formula, system, theory, remark, result
"fluorinated monoclinic HfO2(001), with 7.6 bridging F per nm²", "recoil ejection of Hf from the surface, kick along the outward normal to the Hf atom, which has 4 Hf-O and 2 Hf-F bonds to the surface and lies 1.13 Å below the highest atom, 1.06 nm² cell at 0 K", r2SCAN molecular dynamics, "not checked against measurements; may be off, as the trajectory didn't conserve energy well; it probably has to squeeze past another atom", threshold recoil energy (at which the Hf leaves as HfF2O) 16.9 eV
splitting of GeF3-OSiH3 (model cluster for the oxide of SiGe) at its Ge–O bond with HF2⁻ as the etchant in aqueous medium, "associative attack at 1 molar etchant, with 3 more water molecules included explicitly", ωB97M-V/SMD//B3LYP-D4, this method missed its lab check, electronic energy of the fourth transition structure (breaking of the Ge–O bond) measured from the reactants at infinite separation -114.7 kJ/mol; E_el(product complex) − E_el(separated reactants) -169.9 kJ/mol
amorphous indium gallium zinc oxide with an atomic ratio of In:Ga:Zn = 3:1:1, "O atom (bonded to 3 In and 1 Zn; 3.73 Å from the defect) at an O vacancy (charge +2; the missing O was bonded to 1 In and 3 Zn; nearest metals Zn at 2.2 Å, Zn at 2.6 Å, In at 2.7 Å, Zn at 2.7 Å and Zn at 3.3 Å)", HSE06 on r2SCAN geometries, such values missed their lab check; a learned potential made the glass, C_Q (e²qQ/h) of ¹⁷O 2.90 MHz
periodic (110) heterostructure of rutile-structured TiO2 and SiO2, "3 and 1 cation planes in turn, stress-free, space group Pmma, the ideal rutile cell's axes a ≤ b, single domain at 0 K and fixed strain", DFT (PBEsol), the same calculation in r2SCAN+rVV10 missed its lab check; functionals give different space groups; undoped rutile TiO2 comes out much too soft, min. principal dielectric constant (static) 47.2; intermediate principal static dielectric constant 77.3; largest principal static dielectric constant 1270
dissociation of adsorbed CNH into adsorbed NH and adsorbed C on the Si-terminated (112) surface of tetragonal MoSi2, -, harmonic transition-state theory on RPBE//rev-vdW-DF2, "the barrier may be too low, as DFT didn't follow the whole path", log10 of the forward rate constant in s⁻¹ at 200 °C 3.3; log10 of the forward rate constant in s⁻¹ at 300 °C 5.1; log10 of the forward rate constant in s⁻¹ at 400 °C 6.4
amorphous In-Ga-Zn oxide (In:Ga:Zn = 5:1:6), "In atom (bonded to 5 O at 2.08 to 2.26 Å), defect-free, quenched sample 4", LAK on r2SCAN geometries, "such values missed their lab check, which had only other elements; a learned potential made the glass; the sign means little, as η is near 1", ¹¹⁵In NMR quadrupolar coupling parameter C_Q 135 MHz
Ta3 cluster adsorbed on clean InP(110), "minimum-energy geometry found, adsorbate–surface reaction allowed", DFT (PBEsol), "the same calculation in r2SCAN+rVV10 missed its lab check; may include a change of the surface itself; an atom lies within the surface; it reacts with the surface, and a lower structure may well be missing", energy gain per atom on clustering of isolated adatoms (positive if clustering is favourable) 1.74 eV; formation energy per atom relative to the bulk metal 0.76 eV; binding energy per atom relative to free atoms (positive = bound) 8.17 eV
polar orthorhombic (Pca21) ZrO2 with Ti on 6.25% of the cation sites, "(001)-oriented film at -3% epitaxial strain, biaxial, one Zr30Ti2O64 special quasirandom structure, uniform switching through the t-phase", DFT (PBEsol), the same calculation in r2SCAN+rVV10 missed its lab check; real films switch at far lower fields, "forward-switching intrinsic E_c, from the steepest gradient of the energy–polarization path 12.6 MV/cm; intrinsic E_c from the steepest slope of the path (backward) 12.7 MV/cm"
amorphous indium gallium zinc oxide with an atomic ratio of In:Ga:Zn = 3:2:1, "In atom (neighbours O at 2.06, 2.10, 2.12, 2.18, 2.28 and 2.43 Å; nearest metal Ga at 3.15 Å; 4.6 Å from the defect) at an O vacancy (charge +1; the missing O was bonded to 1 In and 2 Ga; nearest metals In at 2.1 Å, Ga at 2.2 Å, Ga at 2.4 Å, Ga at 3.2 Å and In at 3.8 Å)", r2SCAN meta-GGA, not checked against measurements; a learned potential made the glass; this method's Ga and In couplings were 30 to 70% too small in two measured radicals; the isotropic part lacks core polarization; this form is never the stable one in HSE06, ¹¹⁵In hyperfine tensor average (A_xx + A_yy + A_zz)/3 55.3 MHz; ¹¹⁵In hyperfine coupling tensor principal component (smallest in magnitude) 53.4 MHz; ¹¹⁵In hyperfine interaction along the principal axis of second-strongest coupling 53.7 MHz; largest-magnitude principal value of the ¹¹⁵In hyperfine tensor 58.9 MHz
SiHCH3_ads on ruthenium (0001), -, RPBE//rev-vdW-DF2, the same calculation in rev-vdW-DF2 missed its lab check; a bond is so stretched that an adsorbate may be little more than its pieces, "formation energy referenced to gas-phase CH4, SiH4 and H2 -1.36 eV"
(0001)-oriented wurtzite AlN between short-circuited (110)-oriented CoAl electrodes, "8 cation layers thick, CsCl-type CoAl strained to match the film, single domain with abrupt interfaces, layers numbered along the polarization direction", r2SCAN+rVV10, not checked against measurements, mean cation Bader charge q_Bader in cation plane 1 2.39 e; mean cation Bader charge q_Bader in cation plane 2 2.40 e; mean cation Bader charge q_Bader in cation plane 3 2.40 e; mean cation Bader charge q_Bader in cation plane 4 2.40 e; mean cation Bader charge q_Bader in cation plane 5 2.40 e; mean cation Bader charge q_Bader in cation plane 6 2.40 e
"monoclinic HfO2 (P21/c) alloyed with Al and Nb at 12.5% and 12.5% of the metal sites, respectively", "zero external stress, random alloy modelled by one Hf24Al4Nb4O64 SQS", r2SCAN+rVV10, -, "O effective coordination number 3.2; d_mean(O), bond length 2.080 Å"
clean c-TaN(100) with a distorted structure, "N atom (bonded to 2 C and Hf, and to Ta of the surface; one of 3 alike) of intact adsorbed HfCp(NMe2)3, θ = 0.65 nm⁻²", RPBE ΔSCF on r2SCAN+rVV10 geometries, "its lab check passed, but had no case like this; the thin slab distorts; the surface is metastable, as it has a lower form; the slab is probably too thin, so it may be 0.4 eV off; a bond of the surface opens", nitrogen 1s electron binding energy below the Fermi level after calibration against a single experimental peak 398.99 eV; N 1s CLS relative to the substrate component 0.54 eV
the gas-phase ion-pair formation e⁻ + GeMe3(OCH2CF3) → GeMe2(OCH2CF3)⁺ + CH3⁻ + e⁻, -, ωB97M-V//ωB97X-D3(BJ), not checked against measurements, 0 K thermochemical limit for the reaction 9.76 eV
hcp Ru(0001) / R-3m CaSi2(11-20) junction, "bottom-to-top order, 32:3 surface-cell match, maximum strain 1.1%, 16° twist between close-packed rows of successive crystals", r2SCAN meta-GGA, this method missed its lab check; an idealized interface; a lower structure may exist, "Ru/CaSi2 work of adhesion, Ru lower and CaSi2 upper 3.07 J/m^2"
amorphous indium zinc oxide with an atomic In:Zn ratio of 1:3, "Zn atom (bonded to 4 O and 1 H; to 4 O without the defect; 1.83 Å from the defect) at interstitial H (charge -1; as H on metal; nearest metals Zn at 1.7 Å, Zn at 1.8 Å, Zn at 2.5 Å, Zn at 2.6 Å and Zn at 3.0 Å)", r2SCAN meta-GGA, such values missed their lab check; a learned potential made the glass; usually not the lowest form at this charge; includes a lasting rearrangement of the glass, ⁶⁷Zn quadrupole coupling constant (C_Q) -4.5 MHz; EFG asymmetry parameter η 0.52
defect complex of an oxygen vacancy and an added sulfur atom near the a-Al2O3/a-InGaZnO4 heterointerface, at a depth of 0.4 Å in amorphous Al2O3 from interface 2, HSE06 hybrid DFT, one site in one model, "net spin polarization N↑ − N↓ in charge state +2 0.00 μ_B; nearest-neighbor distance of the S atom, to O, charge state +2 1.714 Å; IAO charge of the S atom, charge state +2 0.15 e"
unsupported (011) nanosheet comprising 3 cationic layers of m-ZrO2 (P21/c), before adsorption, one-shot HSE06 on r2SCAN+rVV10 orbitals and geometries, this method missed its lab check; the k-mesh can miss a band edge, "ionization energy from the bulk VBM at the surface with the higher vacuum level 7.81 eV; IP (bulk VBM, lower-vacuum-level side) 7.17 eV"
rutile TiO2 with 1 Ti replaced by Al and 1 O by F in a supercell of 8 formula units, "most stable configuration found, (101)-oriented film pseudomorphic on RuO2, P1 symmetry", DFT (PBEsol), not checked against measurements; for one orientation of the dopants, "energy cost of straining the stress-free cell 12.6 meV per formula unit; mean in-plane stress (positive for tension) -4.3 GPa; in-plane strain ε_∥ applied via the basal lattice parameter (> 0 for tension) -2.54 %; c-parameter misfit strain imposed on the film plane (+ tensile, − compressive) 5.42 %"
α-PbO2-type TiO2 with 1 Er for Ti and 1 F for O in 8 formula units, "lowest arrangement found, stress-free", r2SCAN+rVV10, this method missed its lab check; these methods wrongly put other TiO2 phases below rutile; the α-PbO2-type cell's phonons weren't tested, relative energy (rutile = 0) -41.9 meV per formula unit
previously adsorbate-free (100) face of MgO loaded with 8.5 HF per square nanometer, "removal of one surface atom as H2O(g), 1.41 nm^2 surface supercell", r2SCAN+rVV10, "not checked against measurements; a rebuilt layer, which a real surface needn't reach; an upper bound", "ΔE_removal at the most favorable site found, with any ligands drawn from the surface 1.01 eV"
fluorosilicate glass (SiOF) with 7 atomic percent fluorine (model composition Si36F8O68), "one Ar atom, at the bottleneck of one simulation cell, centered 2.44 Å from the nearest atom of the unperturbed glass, shortest guest–host contact Ar···F 2.76 Å", r2SCAN on r2SCAN+rVV10 geometries, not checked against measurements; the glass is a bond-switching model, "activation energy for permeation, from the gas phase to the top of the easiest path through the glass 0.48 eV; energy barrier for diffusion along the easiest path through the glass (highest point minus lowest-energy site) 0.56 eV"
Si28B24N54C8H10 model of amorphous SiBCN with 8 at.% hydrogen, "one CO2 molecule, at the bottleneck of one simulation cell, centered 2.43 Å from the nearest atom of the unperturbed glass, shortest guest–host contact O···H 1.92 Å", PBE0-D3(BJ) on r2SCAN+rVV10 geometries, "not checked against measurements; the glass is a bond-switching model; for the intact gas, which may also react with the glass; the gas reacts beyond the saddle", "activation energy for permeation, from the gas phase to the top of the easiest path through the glass 0.57 eV; energy barrier for diffusion along the easiest path through the glass (highest point minus lowest-energy site) 1.14 eV"
clean anatase TiO2(101), "etch step *TiF3 + HF(g) → *TiF3-F + H (on 1 O) (HF splitting its H-F bond; once the site has reacted with 3 HF), 1.16 nm^2 surface supercell", transition-state theory on ωB97M-V//r2SCAN+rVV10, not checked against measurements; a lower path may exist, "log10 of the rate per vacant site in s⁻¹ for barrier crossing from the gas phase, 1 Torr and 250 °C 2.8; log10 of the rate per vacant site in s⁻¹ for barrier crossing from the gas phase, 1 Torr and 600 °C 2.9; log10 of the first-order rate constant in s⁻¹ for reaction of the adsorbed reactant at 25 °C -1.3; log10 of the first-order rate constant in s⁻¹ for reaction of the adsorbed reactant at 250 °C 5.1; log10 of the first-order rate constant in s⁻¹ for reaction of the adsorbed reactant at 600 °C 8.5"